First-principles data

1. tetragonal GeO2, substitutional Rh on the Ge site, charge 0, spin 1/2, about D2h symmetry, nucleus: Ge with 6 O at 1.86 to 1.92 Å, 2.9 Å from the atom with the most spin, mean of 2 alike: DD-PBE0 on HSE06 geometries nuclear quadrupole coupling constant CQ of ⁷³Ge -22.2 MHz, atomic spin population (Voronoi partitioning) -0.001 electrons
2. wurtzite GaN in P6_3mc, no. 186, defect pair of substitutional Ge on the Ga site and a vacant N site, charge +1, spin 1/2, about C3v symmetry, nucleus: Ge with 3 N at 1.92 Å, part of the defect and with the most spin: r²SCAN on HSE06 geometries nuclear quadrupole coupling constant CQ of ⁷³Ge 21.9 MHz, atomic spin population (Voronoi partitioning) 0.298 electrons